When α-quartz SiO2 (space group P3221, no. 154) is calculated with r²SCAN (remark: doubtful: it includes the strain energy of another functional's geometry), the relative energy vs. the C2221 polymorph is -5.83 meV per atom.